DFT results

Within PET-OMat-S (machine-learned potential), orthorhombic Cd4Ir [Ccce, #68] is found to have a mean atomic volume of 24.5 Å³/atom.

Within PET-OMAD-S (machine-learned potential), tetragonal Pt3SrB [P4mm, #99] is found to have a mean atomic volume of 16.2 Å³/atom.

hexagonal AlNiMg2 [P63/mmc, #194] was studied in EAM (force field), where its mean atomic volume equals 19.0 Å³/atom.

tetragonal SnCu2Zr2SiP2 [P-4m2, #115] was studied in DFT-PBEsol, where its mean atomic volume equals 15.9 Å³/atom.

Within DFT-r2SCAN, orthorhombic SnGeSe4 [P2221, #17] (4 + 4 superlattice) is found to have a mean atomic volume of 30.3 Å³/atom.

monoclinic PtNiNb2 [P2/m, #10] (2 + 2 superlattice) was studied in DFT-r2SCAN, where its mean atomic volume equals 15.2 Å³/atom.

Within rVV10, trigonal NbTaS4 [P3m1, #156] (4 + 4 superlattice) is found to have a mean atomic volume of 19.7 Å³/atom.

trigonal ZnMgS2 [P3m1, #156] (1 + 1 superlattice) was studied in WC, where its mean atomic volume equals 21.4 Å³/atom.

Within DFT-r2SCAN, Ag2SnAsS4 [P1] is found to have a mean atomic volume of 21.1 Å³/atom.

Within DFT-PBEsol, tetragonal CdCoNd2Mg [P4/mmm, #123] is found to have a mean atomic volume of 24.7 Å³/atom.

Within r2SCAN+rVV10, MnPtSe2S2 [Cm] (1 + 1 superlattice) is found to have a mean atomic volume of 19.9 Å³/atom.

orthorhombic Ga2AlAuLa [Imm2, #44] was studied in DFT-PBEsol, where its mean atomic volume equals 20.1 Å³/atom.

Within HSE06+D3(BJ), 2H-NbS2 is found to have a mean atomic volume of 17.7 Å³/atom.

orthorhombic GaAuCuLaGe [Imm2, #44] (1 + 1 superlattice) was studied in DFT-HSE06, where its mean atomic volume equals 19.7 Å³/atom.

orthorhombic NiNb [Pmma, #51] was studied in PET-OMat-S (machine-learned potential), where its mean atomic volume equals 14.4 Å³/atom.

Within DFT-r2SCAN, tetragonal Zn2Mg2SSe3 [P-421m, #113] (2 + 2 superlattice) is found to have a mean atomic volume of 23.5 Å³/atom.